First-principles data

| compound | case | functional | remark | smallest-magnitude ¹¹B A-tensor principal component [MHz] | intermediate-magnitude principal value of the ¹¹B hyperfine tensor [MHz] | boron-11 HFC principal value (largest in magnitude) [MHz] | core contribution to A_iso(¹¹B) [MHz] |
|---|---|---|---|---|---|---|---|
| cubic BN | complex of a H interstitial defect and a C atom occupying a B lattice site, charge +1, spin 1/2, about C3v symmetry, nucleus: B with 4 N at 1.53 to 1.57 Å, 2.3 Å from the atom with the most spin, mean of 3 alike | HSE06 | in a test radical the isotropic part was over 25% off the all-electron value | 15.9 | 17.1 | 23.2 | -1.27 |